formula; system; method; remark; result
2-atom Sn cluster on the bare α-Al2O3(0001) surface; lowest total energy among the structures sampled, no cluster-surface reaction; PBEsol; "the same calculation in r2SCAN+rVV10 missed its lab check; the program warned about an electronic state"; Eb = (E_slab + n E_atom − E_cluster/slab)/n 2.56 eV
Pd_4 on Si(111):CH3, one CH3 per outermost Si atom; lowest total energy among the structures sampled, no cluster-surface reaction; r²SCAN+rVV10; "this method missed its lab check; a much lower form may have been missed; rests on an intact structure that is metastable against reacting with the surface"; "Eb = (E_slab + n E_atom − E_cluster/slab)/n 2.20 eV; fragmentation energy into adsorbed clusters of 2 and 2 atoms 1.22 eV"
Pt_3/AlN(10-10) (clean surface); lowest total energy among the structures sampled, no cluster-surface reaction; rev-vdW-DF2; "the same calculation in r2SCAN+rVV10 missed its lab check; the program warned about an electronic state"; Eb = (E_slab + n E_atom − E_cluster/slab)/n 4.68 eV
W_2 adsorbed on 4H-SiC(0001) precovered with 1 ML of H (one atop each topmost Si); putative ground state, reactive adsorption included; HSE06+D3(BJ)//r²SCAN+rVV10; "the same calculation in r2SCAN+rVV10 missed its lab check; it reacts with the surface, and a lower structure may well be missing"; Eb = (E_slab + n E_atom − E_cluster/slab)/n 4.38 eV
a 2-atom Ni cluster on monolayer MoSe2; lowest form found, unreacted with the surface; rev-vdW-DF2; "the same calculation in r2SCAN+rVV10 missed its lab check; rests on an intact structure that is metastable against reacting with the surface; the program warned about an electronic state"; Eb = (E_slab + n E_atom − E_cluster/slab)/n 2.95 eV
platinum cluster containing 4 atoms, supported on iridium(111); lowest total energy among the structures sampled, no cluster-surface reaction; PBEsol; "the same calculation in r2SCAN+rVV10 missed its lab check; a larger cell may hold a lower, longer shape; the program warned about an electronic state"; Eb = (E_slab + n E_atom − E_cluster/slab)/n 5.80 eV
a 6-atom Mg cluster on monolayer WSe2; lowest form found, unreacted with the surface; HSE06+D3(BJ)//r²SCAN+rVV10; "the same calculation in r2SCAN+rVV10 missed its lab check; rests on an intact structure that is metastable against reacting with the surface"; "Eb = (E_slab + n E_atom − E_cluster/slab)/n 0.89 eV; fragmentation energy into adsorbed clusters of 4 and 2 atoms 1.12 eV"
a 4-atom Pt cluster on bare monoclinic HfO2(-111); lowest form found, unreacted with the surface; rev-vdW-DF2; "the same calculation in r2SCAN+rVV10 missed its lab check; the program warned about an electronic state"; Eb = (E_slab + n E_atom − E_cluster/slab)/n 4.28 eV
Al_2 cluster on monolayer MoS2; lowest total energy among the structures sampled, no cluster-surface reaction; HSE06+D3(BJ)//r²SCAN+rVV10; the same calculation in r2SCAN+rVV10 missed its lab check; Eb = (E_slab + n E_atom − E_cluster/slab)/n 1.77 eV
Co_6 cluster on α-cristobalite SiO2(101) with 4.9 Si-CH3 groups per nm²; lowest total energy among the structures sampled, no cluster-surface reaction; HSE06+D3(BJ)//r²SCAN+rVV10; "the same calculation in r2SCAN+rVV10 missed its lab check; rests on an intact structure that is metastable against reacting with the surface"; "Eb = (E_slab + n E_atom − E_cluster/slab)/n 1.66 eV; fragmentation energy into adsorbed clusters of 4 and 2 atoms 2.72 eV"
a 3-atom Pt cluster on bare MgO(100); lowest form found, unreacted with the surface; rev-vdW-DF2; "the same calculation in r2SCAN+rVV10 missed its lab check; the program warned about an electronic state"; Eb = (E_slab + n E_atom − E_cluster/slab)/n 3.60 eV
tin cluster containing 5 atoms, supported on tantalum(110); lowest total energy among the structures sampled, no cluster-surface reaction; PBEsol; "the same calculation in r2SCAN+rVV10 missed its lab check; the program warned about an electronic state"; Eb = (E_slab + n E_atom − E_cluster/slab)/n 4.68 eV